Computed values

[r2SCAN+rVV10] AlMe3 adsorbed on bare WC(0001), ending in W, adsorbed without dissociation, 1.14/nm² (remark: this method missed its lab check; counts from the monomer, though the vapour can be largely dimers; at best metastable, as a reacted form is lower in r2SCAN+rVV10): adsorption energy (negative if bound) = -2.36 eV
[optB88-vdW//rev-vdW-DF2] CH3NC(CH3)NCH2 adsorbed on Al/Co-terminated CoAl(110) (remark: the same calculation in rev-vdW-DF2 missed its lab check): adsorption energy (negative if bound) = -2.95 eV, formation energy (against CH4(g), NH3(g) and H2(g)) = 3.08 eV
[RPA@PBEsol//r2SCAN+rVV10] HF adsorbed on hydroxylated bixbyite Y2O3(111), with 3.1 bridging OH per nm², coverage 0.52 per nm², intact (remark: not checked against measurements; at best metastable, as a reacted form is lower in r2SCAN+rVV10; a bond of the surface opens): adsorption energy (negative if bound) = -0.37 eV
[CCSD(T)-corrected RPA+rSE//r2SCAN+rVV10] amorphous SiO2 bearing 4.1 OH per nm², with adsorbed SiH4, adsorbed without dissociation, 0.69/nm² (remark: not checked against measurements; one small patch, and a learned potential made the glass; the surface is metastable, as it has a lower form): adsorption energy (negative if bound) = -0.29 eV